Tersoff (force field) run on hexagonal ordered Si0.5Ge0.5 in P-6m2, [0001]–[11-20] shear strain: +2.4% finished: min. optical phonon freq. at Γ (imag. as negative) = 84.19 cm⁻¹
DFT-PBEsol run on rhombohedral NbHfC2 in R3m, cell parameters taken from TiNbC2 finished: min. optical phonon freq. at Γ (imag. as negative) = 171.8 cm⁻¹
vdW-DF2 run on monoclinic Nb2PbO6 in C2/m finished: min. optical phonon freq. at Γ (imag. as negative) = 55.97 cm⁻¹
DFT (r2SCAN) run on cubic ordered Cd0.75Zn0.25Se in P-43m finished: min. optical phonon freq. at Γ (imag. as negative) = 42.85 cm⁻¹, Tr(κL)/3 at 300 K = 6.129 W/(m·K), isotropic average of the lattice thermal conductivity tensor at 300 K in the absence of isotopic disorder = 6.247 W/(m·K)
DFT-PBEsol run on hexagonal LiO, under biaxial strain of -1% in the (11-20) plane finished: min. optical phonon freq. at Γ (imag. as negative) = 132.3 cm⁻¹, ε∞ (isotropic average) = 3.177, orientationally averaged refractive index in the long-wavelength limit = 1.782
PET-OMat-S (machine-learned potential) run on Heusler AlRu2Nb, under biaxial strain of +0.5% in the (001) plane finished: min. optical phonon freq. at Γ (imag. as negative) = 193.6 cm⁻¹
hybrid DFT (HSE06) run on cubic Laves phase Co2Nb finished: min. optical phonon freq. at Γ (imag. as negative) = -98.82 cm⁻¹
DFT-PBEsol run on rhombohedral Cu3AsSe3S in R3m finished: min. optical phonon freq. at Γ (imag. as negative) = 60.37 cm⁻¹
DFT (r2SCAN) run on ScRhCu2 in P4/mmm finished: min. optical phonon freq. at Γ (imag. as negative) = 152.5 cm⁻¹
PET-OMat-S (machine-learned potential) run on In4AlN5 in I-4m2 finished: min. optical phonon freq. at Γ (imag. as negative) = 81.80 cm⁻¹, Tr(κL)/3 at 300 K = 52.91 W/(m·K), phonon thermal conductivity perpendicular to the c-axis at 300 K = 61.98 W/(m·K), isotropic average of the lattice thermal conductivity tensor at 300 K in the absence of isotopic disorder = 53.30 W/(m·K)
DFT (r2SCAN) run on monoclinic Al2In3SbSe6 in C2/m finished: min. optical phonon freq. at Γ (imag. as negative) = -25.60 cm⁻¹
DFT (r2SCAN) run on cubic AgNi3 in Pm-3m finished: min. optical phonon freq. at Γ (imag. as negative) = 135.7 cm⁻¹
DFT-PBEsol run on orthorhombic YInSc2N4 in Cmmm finished: min. optical phonon freq. at Γ (imag. as negative) = 117.7 cm⁻¹
DFT (r2SCAN) run on hexagonal Ag2Ni3Y in P6/mmm finished: min. optical phonon freq. at Γ (imag. as negative) = -65.73 cm⁻¹
PET-OMat-S (machine-learned potential) run on Pb3SnSe3Te in R3m, -3% biaxial strain in the (0001) plane, other dimensions held finished: min. optical phonon freq. at Γ (imag. as negative) = 39.72 cm⁻¹
hybrid DFT (HSE06) run on monoclinic TiNi in P21/m, uniaxial [100] strain of -1% finished: min. optical phonon freq. at Γ (imag. as negative) = 164.2 cm⁻¹
DFT-PBEsol run on tetragonal YbCs2Cl4 in I4/mmm finished: min. optical phonon freq. at Γ (imag. as negative) = 38.94 cm⁻¹
hybrid DFT (HSE06) run on cubic Sc4PSe3 in Pm-3m, under biaxial strain of -1% in the (111) plane finished: min. optical phonon freq. at Γ (imag. as negative) = 79.37 cm⁻¹
DFT (r2SCAN) run on orthorhombic CaN6 in Fddd finished: min. optical phonon freq. at Γ (imag. as negative) = 64.07 cm⁻¹, ε∞ (isotropic average) = 3.007, orientationally averaged refractive index in the long-wavelength limit = 1.734
DFT-PBEsol run on rhombohedral CuInSe2 in R-3m finished: min. optical phonon freq. at Γ (imag. as negative) = 61.64 cm⁻¹
DFT-PBEsol run on cubic GaAuTi in F-43m, cell parameters taken from HfAuGa finished: min. optical phonon freq. at Γ (imag. as negative) = 151.6 cm⁻¹
rVV10 run on rhombohedral ScGeSbSe4 in R3m finished: min. optical phonon freq. at Γ (imag. as negative) = 36.57 cm⁻¹
HSEsol run on tetragonal VO in P4/nmm, [100]–[001] shear strain: +1.5% finished: min. optical phonon freq. at Γ (imag. as negative) = -165.2 cm⁻¹
r²SCAN+D3(BJ) run on monoclinic ordered W0.5Mo0.5Se2 in Cm, pressurized to 4 GPa finished: min. optical phonon freq. at Γ (imag. as negative) = 105.9 cm⁻¹